1. cubic Sc6ZrS8 (Fm-3m): r2SCAN meta-GGA mean atoms-in-molecules (AIM) charge on Sc 1.69 e, mean atoms-in-molecules (AIM) charge on Zr 1.83 e, mean atoms-in-molecules (AIM) charge on S -1.49 e
2. monoclinic Rb3PCl6 (P21/c): r²SCAN+rVV10 mean atoms-in-molecules (AIM) charge on Rb 0.87 e, mean atoms-in-molecules (AIM) charge on P 1.22 e, mean atoms-in-molecules (AIM) charge on Cl -0.64 e
3. orthorhombic YNiZn (Pnma): r2SCAN meta-GGA mean atoms-in-molecules (AIM) charge on Y 1.57 e, mean atoms-in-molecules (AIM) charge on Ni -1.15 e, mean atoms-in-molecules (AIM) charge on Zn -0.43 e
4. Nb8O3(PO4)(P2O7)7 (P1): r2SCAN meta-GGA mean atoms-in-molecules (AIM) charge on Nb 2.85 e, mean atoms-in-molecules (AIM) charge on P 3.92 e, mean atoms-in-molecules (AIM) charge on O -1.46 e
5. triclinic Y3CoC4 (P-1): r2SCAN meta-GGA mean atoms-in-molecules (AIM) charge on Y 1.70 e, mean atoms-in-molecules (AIM) charge on Co -0.39 e, mean atoms-in-molecules (AIM) charge on C -1.18 e
6. tetragonal Co14NiIr (P4/mmm): r2SCAN meta-GGA mean atoms-in-molecules (AIM) charge on Co 0.08 e, mean atoms-in-molecules (AIM) charge on Ni -0.17 e, mean atoms-in-molecules (AIM) charge on Ir -0.89 e
7. trigonal Cr3TeI7 (P3m1): r²SCAN+U+rVV10 mean atoms-in-molecules (AIM) charge on Cr 1.18 e, mean atoms-in-molecules (AIM) charge on Te -0.43 e, mean atoms-in-molecules (AIM) charge on I -0.44 e
8. monoclinic RbAg2BrCl2 (P21/m): r²SCAN+rVV10 mean atoms-in-molecules (AIM) charge on Rb 0.87 e, mean atoms-in-molecules (AIM) charge on Ag 0.47 e, mean atoms-in-molecules (AIM) charge on Br -0.49 e, mean atoms-in-molecules (AIM) charge on Cl -0.66 e
9. tetragonal BaMnBr4 (I41/amd): r²SCAN+U+rVV10 mean atoms-in-molecules (AIM) charge on Ba 1.59 e, mean atoms-in-molecules (AIM) charge on Mn 1.32 e, mean atoms-in-molecules (AIM) charge on Br -0.73 e
10. hexagonal Sr5Sb3 (P63/mcm): r²SCAN+rVV10 mean atoms-in-molecules (AIM) charge on Sr 1.31 e, mean atoms-in-molecules (AIM) charge on Sb -2.08 e
11. Fr2RbGaF6 (Fm-3m): r2SCAN meta-GGA mean atoms-in-molecules (AIM) charge on Fr 0.94 e, mean atoms-in-molecules (AIM) charge on Rb 0.90 e, mean atoms-in-molecules (AIM) charge on Ga 2.18 e, mean atoms-in-molecules (AIM) charge on F -0.83 e
12. La6AgAu5 (Immm): r2SCAN meta-GGA mean atoms-in-molecules (AIM) charge on La 1.47 e, mean atoms-in-molecules (AIM) charge on Ag -1.05 e, mean atoms-in-molecules (AIM) charge on Au -1.55 e
13. orthorhombic Mg5Au6Ga (Immm): r2SCAN meta-GGA mean atoms-in-molecules (AIM) charge on Mg 1.63 e, mean atoms-in-molecules (AIM) charge on Au -1.45 e, mean atoms-in-molecules (AIM) charge on Ga 0.54 e
14. La2CuAg (Pmc21): r2SCAN meta-GGA mean atoms-in-molecules (AIM) charge on La 1.18 e, mean atoms-in-molecules (AIM) charge on Cu -1.13 e, mean atoms-in-molecules (AIM) charge on Ag -1.23 e
15. Ca3Pt2 (P-3m1): r2SCAN meta-GGA mean atoms-in-molecules (AIM) charge on Ca 1.32 e, mean atoms-in-molecules (AIM) charge on Pt -1.98 e
16. Ba6RhP2Br3 (C2/m): r²SCAN+rVV10 mean atoms-in-molecules (AIM) charge on Ba 1.31 e, mean atoms-in-molecules (AIM) charge on Rh -1.58 e, mean atoms-in-molecules (AIM) charge on P -1.86 e, mean atoms-in-molecules (AIM) charge on Br -0.85 e
17. trigonal CdNpI6 (P-31m): r²SCAN+rVV10 mean atoms-in-molecules (AIM) charge on Cd 0.85 e, mean atoms-in-molecules (AIM) charge on Np 1.88 e, mean atoms-in-molecules (AIM) charge on I -0.46 e
18. tetragonal CaSnSe2 (P4/nmm): r²SCAN+rVV10 mean atoms-in-molecules (AIM) charge on Ca 1.50 e, mean atoms-in-molecules (AIM) charge on Sn 0.93 e, mean atoms-in-molecules (AIM) charge on Se -1.21 e
19. TiTa4W5 (P4/mmm): r2SCAN meta-GGA mean atoms-in-molecules (AIM) charge on Ti 1.19 e, mean atoms-in-molecules (AIM) charge on Ta 0.68 e, mean atoms-in-molecules (AIM) charge on W -0.78 e
20. trigonal BaMgMo2O8 (P-3m1): r2SCAN meta-GGA mean atoms-in-molecules (AIM) charge on Ba 1.68 e, mean atoms-in-molecules (AIM) charge on Mg 1.78 e, mean atoms-in-molecules (AIM) charge on Mo 2.72 e, mean atoms-in-molecules (AIM) charge on O -1.11 e
21. orthorhombic LaCuZnAl2 (Imm2): r2SCAN meta-GGA mean atoms-in-molecules (AIM) charge on La 1.43 e, mean atoms-in-molecules (AIM) charge on Cu -1.44 e, mean atoms-in-molecules (AIM) charge on Zn -0.53 e, mean atoms-in-molecules (AIM) charge on Al 0.27 e
22. monoclinic BaCuZn (C2/m): r2SCAN meta-GGA mean atoms-in-molecules (AIM) charge on Ba 1.09 e, mean atoms-in-molecules (AIM) charge on Cu -0.67 e, mean atoms-in-molecules (AIM) charge on Zn -0.42 e
23. tetragonal Cs2CdBr2F2 (I4/mmm): r²SCAN+rVV10 mean atoms-in-molecules (AIM) charge on Cs 0.85 e, mean atoms-in-molecules (AIM) charge on Cd 1.28 e, mean atoms-in-molecules (AIM) charge on Br -0.67 e, mean atoms-in-molecules (AIM) charge on F -0.83 e
24. NbAgZn6 (P4/mmm): r2SCAN meta-GGA mean atoms-in-molecules (AIM) charge on Nb 0.74 e, mean atoms-in-molecules (AIM) charge on Ag -0.35 e, mean atoms-in-molecules (AIM) charge on Zn -0.06 e
25. orthorhombic Ba4Ir (Cmmm): r²SCAN+rVV10 mean atoms-in-molecules (AIM) charge on Ba 0.53 e, mean atoms-in-molecules (AIM) charge on Ir -2.11 e
26. weberite-type Dy3TaO7 (C2221): r2SCAN meta-GGA mean atoms-in-molecules (AIM) charge on Dy 2.21 e, mean atoms-in-molecules (AIM) charge on Ta 3.04 e, mean atoms-in-molecules (AIM) charge on O -1.38 e
27. orthorhombic La4SiO8 (Pnma): r2SCAN meta-GGA mean atoms-in-molecules (AIM) charge on La 2.14 e, mean atoms-in-molecules (AIM) charge on Si 3.28 e, mean atoms-in-molecules (AIM) charge on O -1.48 e
28. monoclinic Ca2CoSbO6 (P21/m): r²SCAN+U mean atoms-in-molecules (AIM) charge on Ca 1.61 e, mean atoms-in-molecules (AIM) charge on Co 1.75 e, mean atoms-in-molecules (AIM) charge on Sb 3.06 e, mean atoms-in-molecules (AIM) charge on O -1.34 e
29. HfP2O6F2 (P-3m1): r²SCAN+rVV10 mean atoms-in-molecules (AIM) charge on Hf 2.89 e, mean atoms-in-molecules (AIM) charge on P 3.94 e, mean atoms-in-molecules (AIM) charge on O -1.52 e, mean atoms-in-molecules (AIM) charge on F -0.83 e
30. rhombohedral Bi2Se2S (R-3m): r²SCAN+rVV10 mean atoms-in-molecules (AIM) charge on Bi 1.17 e, mean atoms-in-molecules (AIM) charge on Se -0.66 e, mean atoms-in-molecules (AIM) charge on S -1.02 e
31. C14H26Mo2N3NaO17 (P1): r²SCAN+U+rVV10 mean atoms-in-molecules (AIM) charge on Na 0.90 e, mean atoms-in-molecules (AIM) charge on Mo 2.43 e, mean atoms-in-molecules (AIM) charge on C 0.79 e, mean atoms-in-molecules (AIM) charge on O -1.19 e, mean atoms-in-molecules (AIM) charge on N -1.09 e, mean atoms-in-molecules (AIM) charge on H 0.25 e
32. tetragonal ordered SnSe0.8S0.2 (I4/mmm): r²SCAN+rVV10 mean atoms-in-molecules (AIM) charge on Sn 0.94 e, mean atoms-in-molecules (AIM) charge on Se -0.91 e, mean atoms-in-molecules (AIM) charge on S -1.05 e